Calculated properties

Calculations on aqueous Si-N scission with HF2⁻ as the etching species (SiF3-NHSi(CH3)3 cluster for SiCN) (1 M etchant, 3 more waters treated explicitly, associative channel) with r2SCAN-D4/SMD//B3LYP-D4 (remark: this method missed its lab check; ωB97M-V's Si-N barriers are far below those from measured etch rates) yield a Δ‡G at 25 °C (greatest increase from the reactants or any preceding local minimum) of 33.1 kJ/mol and a decadic logarithm of the Eyring–Polanyi rate per bond in s⁻¹ at 25 °C with etchant at 1 mol dm⁻³ of 7.0. With RPBE//rev-vdW-DF2, we obtain for the reaction cyclo[CH2CH2CHCHCH]* → CpH* + H* on Si-terminated ZrSi2(021) (axes c < a < b) a reaction barrier measured from the adsorbed reactant of 1.19 eV. Calculations on an In atom (neighbours O at 2.08, 2.10, 2.11, 2.14 and 2.63 Å; H at 1.98 Å; nearest metal In at 3.31 Å; 1.98 Å from the defect) at an O vacancy holding two H (charge +2; as one H on metal and a hydroxyl; the missing O was bonded to 3 In and 1 Zn; nearest metals In at 2.1 Å, In at 2.1 Å, In at 2.6 Å, Zn at 2.9 Å and In at 3.2 Å) in amorphous In-Zn oxide (In:Zn = 2:1) with HSE06 ΔSCF on r2SCAN geometries (remark: not checked against measurements; a learned potential made the glass; without the cell's charged background, about 0.2 eV higher per unit of positive charge) yield an In 3d BE shift vs. mean In BE of the defect-free film of -0.16 eV. Calculations on vacancy-assisted hafnium migration in Ru-Al compound RuAl (Pm-3m) (substitutional on the Al site, paired with V_Al) with optB86b-vdW on r2SCAN geometries (remark: not checked against measurements; a structure wasn't relaxed in its final electronic state; activation energies built on it missed their lab check) yield an E_m (3D) of 3.29 eV and an E_saddle,max (solute hops) − E_min (solute–vacancy pair) of 3.29 eV. Calculations on (Gd, F)-codoped Pbcn HfO2 with 6.25% of the cations replaced by Gd and 3.12% of the anions by F (zero pressure, one Hf30Gd2O62F2 SQS) with HSE06 on r2SCAN+rVV10 geometries (remark: not checked against measurements; 4f levels left out) yield a highest occupied level relative to that of the polar Pca2_1 phase, aligned at the anions of -0.27 eV and a conduction band edge relative to that of the polar Pca21 phase, with levels aligned at the anions of 0.14 eV. Calculations on the homogeneous gas reaction in which AlH2(CH3) and SiH4 swap ligands to yield AlH3 and SiH3CH3 with transition-state theory with Eckart tunneling on CCSD(T)//ωB97X-D3(BJ) (remark: not checked against measurements) yield a log10 k at 100 °C (high-pressure limit, k in cm³ molecule⁻¹ s⁻¹) of -27.6, a log10 k at 200 °C (high-pressure limit, k in cm³ molecule⁻¹ s⁻¹) of -24.6, a log10 k at 300 °C (high-pressure limit, k in cm³ molecule⁻¹ s⁻¹) of -22.6 and a log10 k at 400 °C (high-pressure limit, k in cm³ molecule⁻¹ s⁻¹) of -21.2. Calculations on the reaction O-TaCl2(OH)2* + H2O → O-TaCl(OH)3* + HCl (co-reactant's ligand exchange; following O-H* + TaCl5 → O-TaCl4* + HCl and then O-TaCl4* + H2O → O-TaCl3(OH)* + HCl and then O-TaCl3(OH)* + H2O → O-TaCl2(OH)2* + HCl; the grafted Ta is bonded to one O and one OH of the surface) on α-cristobalite SiO2(101) with 4.9 single silanols per nm² (1.63 nm² cell) with RPBE//r2SCAN+rVV10 (remark: not checked against measurements) yield a pre-reaction adsorption energy (negative = energetically favorable) of -0.34 eV, a ΔE_rxn (separated reactants → separated products) of 0.30 eV, an energy of the separated products relative to the separated reactants for the best site identified of 0.12 eV, an energy change on going from infinitely separated reactants to surface-bound products, before any desorb of 0.13 eV and a desorption energy of the gaseous byproduct of 0.17 eV. With ωB97M-V/SMD//B3LYP-D4, we obtain for the Si-Si bond oxidation of SiH(OSiH3)2-SiH3 (cluster model of silicon's native oxide) by H2O2 with NH3 in aqueous solution (microsolvated by 3 additional waters, 1 M etchant with its components preassociated, oxidation via a stepwise route) (remark: this method missed its lab check; rough, as its top isn't a saddle) a ΔE‡_elec(gas) contribution to ΔG‡ (25 °C) of 24.7 kJ/mol, a continuum solvation contribution to ΔG‡ at 25 °C of -32.4 kJ/mol, a zero-point energy contribution to the Gibbs free energy of activation at 25 °C of 6.5 kJ/mol, a thermal enthalpy correction to ΔG‡ (excluding ZPE) at 25 °C of -1.5 kJ/mol and an activation entropy term −TΔS‡ at 25 °C of 60.1 kJ/mol. Calculations on Ge on Al's site next to Hf on Al's site in α-Al2O3 (R-3c) (charge +1, spin 1/2, about C3 symmetry, nucleus: O with 4 Al at 1.86 to 1.98 Å, 4.91 Å from the atom with the most spin, mean of 3 alike) with r2SCAN on HSE06 geometries (remark: this charge is never the stable one) yield a ¹⁷O quadrupole coupling constant of 2.77 MHz and a Voronoi spin population of the atom of 0.005 electrons. With r2SCAN+rVV10 with HSE06 band edges, we obtain for Fe_{i} in γ-InSe (remark: a lower state may be missing; such peaks were too low in GaN) an E_em (radiative e⁻ capture, initial charge +2) of 0.66 eV. With LAK on r2SCAN geometries, we obtain for a Ga atom (bonded to 4 O at 1.82 to 1.86 Å) (the 3rd highest in coupling of 3 such) in amorphous InGaZnO_x (In/Ga/Zn molar ratio 1/1/2) (defect-free, melt-quenched sample 7) (remark: such values missed their lab check; a learned potential made the glass) a quadrupole interaction constant C_Q of the ⁷¹Ga nucleus of -14.5 MHz. Calculations on a Si atom (bonded to 3 H and Si) of intact adsorbed Si2H6 on hydroxylated (-111) face of monoclinic-phase ZrO2 bearing 4.5 bridging OH groups per square nanometer (surface coverage 0.75 nm⁻²) with PBEsol ΔSCF on r2SCAN+rVV10 geometries (remark: its lab check passed, but had no case like this; a bond of the surface opens) yield an E_B(Si 2p3/2) (adsorbate-free surface E_vac = 0, calibrated to one experimental line) of 104.27 eV. Calculations on Si3Ge:Pb (P-4m2, [Pb] = 7.5×10²⁰ cm⁻³, 2.08% of Si sites) (ordered alloy, periodic neutral dopants, site beside 2 Si and 2 Ge, undoped r2SCAN lattice, site symmetry mm2, no SOC) with HSE06 on r2SCAN geometries (remark: not checked against measurements; another form is close in energy, and other methods may prefer it) yield a VBM energy of the doped crystal relative to the pristine VBM, after alignment at the host cores of 0.053 eV, a Bloch character retained by the valence band edge of 96 %, a Pb character of the VBM of 3.8 %, an energy shift of the bottom of the conduction band on doping, with the cores of the host atoms lined up of 0.004 eV, a remaining spectral weight at the bottom of the conduction band of 98 % and a CBM weight on Pb of 1.2 %. With r²SCAN, we obtain for an W atom inserted into amorphous Ta3N5 (mean of per-cell minimum-energy sites) (remark: not checked against measurements; a learned potential made the glass; charge or spin leaves the guest in some cells; an electronic state is unsure) a transition level (2+/4+) above E_v of 1.27 eV. With r2SCAN+rVV10, we obtain for AlN:Zn,Ge (25 and 25 cat%, respectively), layered hexagonal structure with the layers fixed flat (zero pressure, one Al24Zn12Ge12N48 SQS) a N effective coordination number of 4.0 and an average bond distance of N to its bonded neighbors of 1.940 Å. Calculations on a Ge dangling bond (backed by three Ge) near the interface of GeO2 on Ge(110) (0.9 Å into the Ge from interface 1, total charge 0, reaction: Ge• + H2 → Ge-H + H) with r²SCAN (remark: one path at one site in one model; the released atom ends up bonded, not free; may include a change elsewhere in the stack; only H's modes are counted; not checked against measurements) yield a zero-point energy of the transition state minus that of the reactant state, with hydrogen of -0.088 eV, a zero-point vibrational energy (ZPVE) correction to the forward barrier height, deuterium case of -0.062 eV, a zero-point vibrational energy correction to the reverse activation barrier, ordinary hydrogen (¹H) of -0.123 eV, a ΔE_ZPE,rev (D) of -0.087 eV, a zero-point energy contribution to ΔE of reaction, with hydrogen of 0.035 eV and a zero-point energy correction to the reaction energy, with deuterium of 0.025 eV.